Computed values

Calculations on the etch step (*O)TiF3 + HF(g) + H2O(g) → *OH + H2O(g) + TiF4(g) (HF breaking the last Ti-O back bond, with H2O as the proton's relay; once the site has reacted with 2 HF; Ti in place of the reacting Si atom; the site also has a dative bond to *OH) on (101)-oriented α-cristobalite SiO₂ with 4.9 single surface silanol groups per square nanometer (supercell cross-section 1.63 nm²) with r2SCAN+rVV10 (remark: the saddle covers only a later part of the step) yield a zero-point correction to the activation barrier (from the adsorbed state) of -0.01 eV.

With HISS, we obtain for interstitial Ga near the interface of amorphous Al2O3 on amorphous InGa3Zn2O8 (6.8 Å into the amorphous InGa3Zn2O8 from interface 1, bonded to 4 O at charge +3, bonded to 1 In + 3 O at charge +1) (remark: one site in one model; one charge is only metastable; includes a wider rearrangement of the stack; not converged with the cell's size; the same calculation in HSE06 missed its lab check) a transition level above valence band of amorphous InGa3Zn2O8 (+3/+2) of 4.99 eV.

With r2SCAN+rVV10, we obtain for MoO₂Cl₂ on the clean TiO₂-terminated tetragonal SrTiO₃(001) surface (molecular adsorbate, areal density 0.83 nm⁻²) (remark: the real surface's reconstruction is left out; at best metastable, as a reacted form is lower in r2SCAN+rVV10) a deformation energy of the surface of 1.80 eV, a deformation energy of the adsorbate of 2.37 eV, an interaction energy of the deformed adsorbate and surface of -6.88 eV, a nonlocal dispersion term of the adsorption energy of -0.42 eV, a zero-point energy change on adsorption of 0.04 eV and a highest harmonic wavenumber of the adsorbate of 1012 cm-1.

Calculations on AlH(CH3)2 adsorbed on Al-terminated γ-TiAl(110) precovered with 17.5 Al per nm² (cell cross-section 1.37 nm^2) with rev-vdW-DF2 (remark: this method missed its lab check on clean surfaces; an adsorbed state may be short-lived) yield an adsorption energy (negative if bound) of -1.40 eV and a change in adsorption energy from the clean surface (positive if weaker) of 0.19 eV.

Calculations on an O atom (bonded to 1 In and 3 Ga at 1.84 to 2.38 Å) in amorphous In-Ga oxide (In:Ga = 1:2) (defect-free, quenched sample 8) with LAK on r2SCAN geometries (remark: such values missed their lab check; a learned potential made the glass) yield a quadrupole coupling C_Q of ¹⁷O of 2.93 MHz.

With r2SCAN+rVV10, we obtain for the etch step *Ga + *NH2 + HF(g) + NH3(g) → *Ga-F + NH3(g) + NH3(g) (HF turning NH2 into NH3, with NH3 as the proton's relay) on GaN(10-10), with one NH2 on each top Ga and one H on each top N (0.99 nm² cell) a highest occupied level of the slab (before the step, relative to vacuum) of -5.09 eV, a lowest unoccupied level of the slab (before the step, relative to vacuum) of -2.53 eV, a highest occupied level of the slab (after the step, with any gaseous product gone, relative to vacuum) of -5.39 eV and a lowest unoccupied level of the slab (after the step, with any gaseous product gone, relative to vacuum) of -2.82 eV.

With ωB97M-V//ωB97X-D3(BJ), we obtain for a gas-phase intermediate on the protolysis route from Ta(OH)₂I₃ + H₂O to Ta(OH)₃I₂ + HI (singlet state, with the old H-O and the new Ta-O as its only reacting bonds) (remark: not checked against measurements) an enthalpy at 298 K relative to the separated reactants of -20.7 kJ/mol.

With r²SCAN, we obtain for the Mg_Hf-Ti_Hf associate in HfO₄Zr (space group Pc) (defect with net charge 0 in the polar orthorhombic polymorph, (001) planes occupied alternately by hafnium and zirconium) a Bader charge of Zr (one atom 4.5 Å from the defect's centre) of 2.67 e, a Bader charge of O (one atom 4.8 Å from the defect's centre) of -1.32 e and a Bader charge of Zr (one atom 4.9 Å from the defect's centre) of 2.68 e.